bare (111)-oriented Ir, band of the Hf-N stretch of N bonded to two C and Hf (mixed with the rock of CH3 bonded to N; one mode per cell) at the reacting site after the step Hf(NMe2)4 → Hf(NMe2)3* + NMe2*, A_cell = 1.0 nm² | rev-vdW-DF2 (remark: not checked against measurements; the product may have lower forms) | per-cell infrared absorption intensity for light polarized normal to the surface 5.7 km/mol
amorphous InGaZnO4 with 6.9 OH per nm², band of the Ga-O stretch of OH bonded to Ga and In (one mode per cell) at the reacting site after the step O-MoO2Cl* + H2O → O-MoO2(OH)* + HCl (earlier: MoO2Cl2 binds at O-H and loses Cl as HCl), 1.2 nm² cell | r²SCAN+rVV10 (remark: not checked against measurements; one small patch, and a learned potential made the glass; the product may have lower forms) | per-cell infrared absorption intensity for light polarized normal to the surface 6.6 km/mol
Si0.5Ge0.5(100)-(2×1), with one H on each dimer atom, band of the Ge-H stretch of GeH bonded to three Si (one mode per cell) at the reacting site before the step Si-H* + Hf(NEtMe)4 → Si-Hf(NEtMe)3* + HNEtMe, 1.2 nm² cell | DFT (PBEsol) (remark: not checked against measurements; one random arrangement of the alloy; rough, from few k-points) | total in-plane IR intensity per cell (both components added) 65 km/mol
OH-terminated α-cristobalite SiO2(101) with 4.9 single Si-OH groups per nm², band of the O-H stretch of weakly hydrogen-bonded OH bonded to Si (the lower in wavenumber of 2 such; 3 modes per cell) at the reacting site before the step O-H* + Si(nPr)(OMe)3 → O-Si(OMe)3* + C3H8, A_cell = 1.6 nm² | rev-vdW-DF2 (remark: not checked against measurements) | per-cell infrared absorption intensity for light polarized normal to the surface 49 km/mol